First-principles data

compound	space group	system	method	remark	result
BaSrTiPbO6	Pmm2	biaxially strained by +2.4% in the (001) plane	r²SCAN	doubtful	hole mass (harmonic mean over directions) 1.243 m_e
alpha-quartz silicon dioxide	-	+3.6% biaxial (0001) strain at constant perpendicular cell length	PBE	doubtful	hole mass (harmonic mean over directions) 2.822 m_e
PbZrO3 (PZO)	I4/m	in the unit cell of PbTiO3	PBEsol+U	-	hole mass (harmonic mean over directions) 1.184 m_e
CaCdZnO3	P3m1	-	PBEsol	-	hole mass (harmonic mean over directions) 0.607 m_e
AlBN2	P-6m2	at 2 GPa	rVV10	doubtful	hole mass (harmonic mean over directions) 1.896 m_e
A-type gadolinia	-	-	PBEsol	-	hole mass (harmonic mean over directions) 1.013 m_e; largest spin moment on one atom 6.778 μB
GaBP2	P-4m2	-	LDA	doubtful: the gap is so narrow that the bands may be inverted	hole mass (harmonic mean over directions) 0.242 m_e
BaPbZr2O6	P4/mmm	+1% biaxial strain in the (001) plane, other dimensions held	LAK	doubtful	hole mass (harmonic mean over directions) 1.617 m_e
ZnCdGa4Se8	C2	in the unit cell of ZnCdAl4Se8	r²SCAN+rVV10	-	hole mass (harmonic mean over directions) 0.364 m_e
Li2NbVF6	R3	+1.12% [0001]/[11-20] shear strain	LDA	doubtful	hole mass (harmonic mean over directions) 2.743 m_e; energy relative to the unstrained cell 0.183 meV/atom; shear stress 0.507 GPa
KSbS2	C2/c	+3.38% shear strain between [001] and [010]	PBE	-	hole mass (harmonic mean over directions) 1.000 m_e
Sc3AlN4	C2/m	+6.75% shear strain between [100] and [010]	r²SCAN	-	hole mass (harmonic mean over directions) 0.434 m_e; energy relative to the unstrained cell 21.18 meV/atom; shear stress 9.511 GPa
β-copper mercury iodide	-	-	LDA	doubtful: the gap is so narrow that the bands may be inverted	hole mass (harmonic mean over directions) 0.308 m_e
Pb3ZrTi2O9	Cmm2	+4.5% shear strain between [010] and [100]	PBE+U	doubtful	hole mass (harmonic mean over directions) 0.617 m_e
HfSnSi2O8	P2	biaxially strained by -1% in the (010) plane	r²SCAN	doubtful	hole mass (harmonic mean over directions) 2.367 m_e
InAlSb2	Cm	under uniaxial strain of +2% in the [001] direction	PBEsol	-	hole mass (harmonic mean over directions) 0.087 m_e; energy relative to the unstrained cell 2.168 meV/atom; uniaxial stress, positive in tension 1.107 GPa